Calculated properties

monoclinic C4H7I2NSe2 (space group Cc, #9) / HSE06 / computed Eg (direct) 3.204 eV / hole effective mass mh* harmonically averaged over directions 4.703 m_e
LiH2I (space group P21/m), +1.5% biaxial strain in the (001) plane / HSE06+D3(BJ) / computed Eg (direct) 5.806 eV
monoclinic C4H9PO4Se (space group Pc, #7) / DD-r2SCANH / computed Eg (direct) 7.121 eV
PbSrPBr (space group R3m), +0.5% uniaxial strain along [1-100] / mBEEF / computed Eg (direct) 1.838 eV
Ba2Sc2O5 (space group Pbam), at 4 GPa / GLLB-SC / computed Eg (direct) 6.116 eV
chalcostibite CuSbS2 (space group Pnma, #62) / evGW@r2SCAN / computed Eg (direct) 1.391 eV / median photon energy of the optical transitions 3.722 eV [experiment: smallest direct gap = 1.6 eV (300 K, optical absorption)]
rhombohedral GeBi2Te4 (space group R-3m, #166) / HSE06 / computed Eg (direct) 1.043 eV [experiment: band gap = 0.2 eV (0 K)]
monoclinic BaTi2O5 (space group C2/m, #12), under 12 GPa / r2SCANh / computed Eg (direct) 3.619 eV